Q: What does AMSET without the carriers' screening of phonons (r²SCAN's bands fitted to HSE06's, with spin-orbit coupling) give for Mg6As3P (No. 164) (temperature: 900, bands: hse06, carriers: electrons, doping: 19)?
A: The mobility of electrons at 900 K by AMSET is 22 cm²/(V s), the mobility of electrons at 900 K by AMSET along the second-best axis is 21 cm²/(V s), the share of polar phonons in the pure crystal's scattering of electrons at 900 K is 94 %, the rate at which polar phonons scatter electrons in the pure crystal at 900 K is 230.7 per ps, the mobility with 10¹⁹ electrons per cm³ at 900 K by AMSET is 21 cm²/(V s) and the conductivity with 10¹⁹ electrons per cm³ at 900 K by AMSET is 34 S/cm.

Q: What does AMSET without the carriers' screening of phonons (r²SCAN's bands fitted to HSE06's, with spin-orbit coupling) give for Sr4PtBi2 (No. 122) (temperature: 900, bands: hse06, carriers: electrons, doping: 19)?
A: The mobility of electrons at 900 K by AMSET is 5 cm²/(V s), the mobility of electrons at 900 K by AMSET along the second-best axis is 3 cm²/(V s), the share of polar phonons in the pure crystal's scattering of electrons at 900 K is 94 %, the rate at which polar phonons scatter electrons in the pure crystal at 900 K is 337.4 per ps, the mobility with 10¹⁹ electrons per cm³ at 900 K by AMSET is 5 cm²/(V s) and the conductivity with 10¹⁹ electrons per cm³ at 900 K by AMSET is 14 S/cm.